Computed values

yttrium sulfide (space group No. 62), substitutional arsenic impurity at the sulfur site (5-fold site), with 8.33% arsenic by PBEsol (remark: doubtful) -> total spin magnetic moment of the cell 0.334 Bohr magnetons, largest atomic spin magnetic moment 0.129 Bohr magnetons
ordered Hf0.5Zr0.5S2, neutral missing sulfur atom (next to 1 Hf and 2 Zr) in a sheet, calculated in a cell of 24 atoms by r2SCAN -> total spin magnetic moment of the cell 1.988 Bohr magnetons, largest atomic spin magnetic moment 0.377 Bohr magnetons
Ba2LaRh (space group No. 129), substitutional yttrium impurity at the barium site (13-fold site), 1 of 16 replaced by r2SCAN+rVV10 (remark: doubtful) -> total spin magnetic moment of the cell 0.061 Bohr magnetons, largest atomic spin magnetic moment 0.112 Bohr magnetons
Be2ZnSe3 (space group No. 9), substitutional arsenic impurity at the selenium site (site 1 of 3), 1 of 18 replaced by HLE17 -> total spin magnetic moment of the cell 0.996 Bohr magnetons, largest atomic spin magnetic moment 0.326 Bohr magnetons
Hf3SiO8 (space group No. 215), substitutional antimony impurity at the silicon site, 1 of 4 replaced by PBEsol -> total spin magnetic moment of the cell 1 Bohr magnetons, largest atomic spin magnetic moment 0.192 Bohr magnetons
anti-K2NiF4-type K4OBr2, neutral missing potassium atom (14-fold site), calculated in a cell of 35 atoms by r2SCAN -> total spin magnetic moment of the cell 1 Bohr magnetons, largest atomic spin magnetic moment 0.214 Bohr magnetons
strontium zinc oxide (space group No. 166), substitutional nitrogen impurity at the oxygen site, 1 of 14 replaced by r2SCAN -> total spin magnetic moment of the cell 1 Bohr magnetons
Ca2CdI6 (space group C2/m), neutral Ca vacancy, 27-atom cell by LDA -> total spin magnetic moment of the cell 2 Bohr magnetons, largest atomic spin magnetic moment 0.402 Bohr magnetons
ordered TiPtGe0.5Si0.5 (space group No. 160), neutral missing germanium atom (site 2 of 2), calculated in a cell of 48 atoms by SCAN+rVV10 (remark: doubtful) -> total spin magnetic moment of the cell 0.222 Bohr magnetons, largest atomic spin magnetic moment 0.053 Bohr magnetons
RhTeBr, neutral missing tellurium atom in a sheet, calculated in a cell of 36 atoms by r2SCAN (remark: doubtful: the moment doesn't fit the electron count, so bands are partly filled on this k-mesh) -> total spin magnetic moment of the cell 1 Bohr magnetons, largest atomic spin magnetic moment 0.464 Bohr magnetons
SmSeO3Cl (space group No. 62), substitutional yttrium impurity at the samarium site, 1 of 4 replaced by r2SCAN -> total spin magnetic moment of the cell 15 Bohr magnetons, largest atomic spin magnetic moment 4.844 Bohr magnetons
InGaAl4As6 (space group No. 8), neutral missing arsenic atom (site 2 of 6), calculated in a cell of 36 atoms by vdW-DF-C09 (remark: doubtful: the moment doesn't fit the electron count, so bands are partly filled on this k-mesh) -> total spin magnetic moment of the cell 0.661 Bohr magnetons, largest atomic spin magnetic moment 0.132 Bohr magnetons
VCl2I (space group No. 38), substitutional lead impurity at the vanadium site, 1 of 8 replaced by HISS -> total spin magnetic moment of the cell 13 Bohr magnetons, largest atomic spin magnetic moment 1.890 Bohr magnetons
CsHF (space group No. 12), neutral missing cesium atom, calculated in a cell of 24 atoms by r2SCAN -> total spin magnetic moment of the cell 1 Bohr magnetons, largest atomic spin magnetic moment 0.081 Bohr magnetons
Ga6As5Sb (space group No. 25), neutral missing arsenic atom (site 2 of 3), calculated in a cell of 24 atoms by rMS-RPBEl (remark: doubtful: the moment doesn't fit the electron count, so bands are partly filled on this k-mesh) -> total spin magnetic moment of the cell 0.669 Bohr magnetons, largest atomic spin magnetic moment 0.082 Bohr magnetons
GaAl2P3 (space group No. 156), substitutional germanium impurity at the gallium site (site 2 of 2), 1 of 8 replaced by WC (remark: doubtful: the moment doesn't fit the electron count, so bands are partly filled on this k-mesh) -> total spin magnetic moment of the cell 0.556 Bohr magnetons, largest atomic spin magnetic moment 0.053 Bohr magnetons
ordered In0.4Al0.6P0.6Sb0.4 (space group No. 160), substitutional cadmium impurity at the indium site (next to 1 P and 3 Sb), 1 of 8 replaced by HSEsol (remark: doubtful) -> total spin magnetic moment of the cell 0.000 Bohr magnetons, largest atomic spin magnetic moment 0.000 Bohr magnetons
germanium nitride (space group No. 141), substitutional cobalt impurity at the germanium site (4-fold site), 1 of 12 replaced by r2SCAN (remark: doubtful: the moment doesn't fit the electron count, so bands are partly filled on this k-mesh) -> total spin magnetic moment of the cell 4.549 Bohr magnetons, largest atomic spin magnetic moment 2.836 Bohr magnetons
cubic zinc telluride, substitutional palladium impurity at the zinc site, 1 of 16 replaced by PBEsol (remark: doubtful: the moment doesn't fit the electron count, so bands are partly filled on this k-mesh) -> total spin magnetic moment of the cell 0.889 Bohr magnetons, largest atomic spin magnetic moment 0.269 Bohr magnetons
SrSnO3 (space group Imma), Ir substituting for Sr, 1 in 8 by optB88-vdW -> total spin magnetic moment of the cell 3.026 Bohr magnetons, largest atomic spin magnetic moment 2.328 Bohr magnetons
β-Y2Si2O7 (space group C2/m), Zn substituting for Si, 1 in 6 by r2SCAN -> total spin magnetic moment of the cell 2 Bohr magnetons, largest atomic spin magnetic moment 0.474 Bohr magnetons
Ba2LaTaO6 (space group R-3), Ce substituting for Ba, 25% Ce by r2SCAN -> total spin magnetic moment of the cell 2 Bohr magnetons, largest atomic spin magnetic moment 1.212 Bohr magnetons
Sc5CoZn4 (space group No. 123), substitutional aluminum impurity at the zinc site (8-fold site), 1 of 16 replaced by PBEsol (remark: doubtful) -> total spin magnetic moment of the cell 1.304 Bohr magnetons
Mg3MnN3 (space group No. 143), neutral magnesium-on-manganese antisite defect, calculated in a cell of 42 atoms by PBEsol -> total spin magnetic moment of the cell 1 Bohr magnetons, largest atomic spin magnetic moment 1.531 Bohr magnetons
wolframite indium tantalate (space group No. 13), substitutional platinum impurity at the indium site, with 25% platinum by optB86b-vdW -> total spin magnetic moment of the cell 0.999 Bohr magnetons, largest atomic spin magnetic moment 0.568 Bohr magnetons
sodium hexafluorotitanate (space group No. 162), neutral missing sodium atom, calculated in a cell of 27 atoms by PBEsol -> total spin magnetic moment of the cell 1 Bohr magnetons, largest atomic spin magnetic moment 0.160 Bohr magnetons
cubic SrTiO3 (space group Pm-3m), W substituting for Ti, 1 in 8 by r2SCAN (remark: doubtful: the moment doesn't fit the electron count, so bands are partly filled on this k-mesh) -> total spin magnetic moment of the cell 1.33 Bohr magnetons, largest atomic spin magnetic moment 0.237 Bohr magnetons
GdTlS2 (space group No. 166), substitutional phosphorus impurity at the sulfur site, with 12.5% phosphorus by r2SCAN (remark: doubtful) -> total spin magnetic moment of the cell 27.42 Bohr magnetons, largest atomic spin magnetic moment 7.000 Bohr magnetons
ZnInF5 (space group No. 15), substitutional selenium impurity at the fluorine site (site 1 of 3), 1 of 20 replaced by AM05 -> total spin magnetic moment of the cell 1 Bohr magnetons, largest atomic spin magnetic moment 0.517 Bohr magnetons
tungsten sulfoselenide (space group No. 187), neutral missing tungsten atom (next to 6 Se), calculated in a cell of 24 atoms by rev-vdW-DF2 (remark: doubtful) -> total spin magnetic moment of the cell 0.114 Bohr magnetons, largest atomic spin magnetic moment 0.010 Bohr magnetons
ordered Mg0.125Cd0.875O (space group No. 156), substitutional gold impurity at the cadmium site (site 2 of 3), 1 of 21 replaced by PBEsol+D3(BJ) (remark: doubtful: the moment doesn't fit the electron count, so bands are partly filled on this k-mesh) -> total spin magnetic moment of the cell 0.781 Bohr magnetons, largest atomic spin magnetic moment 0.253 Bohr magnetons
SrCuNiF6 (space group No. 5), neutral missing fluorine atom (site 3 of 3), calculated in a cell of 27 atoms by PBEsol -> total spin magnetic moment of the cell 8 Bohr magnetons, largest atomic spin magnetic moment 1.695 Bohr magnetons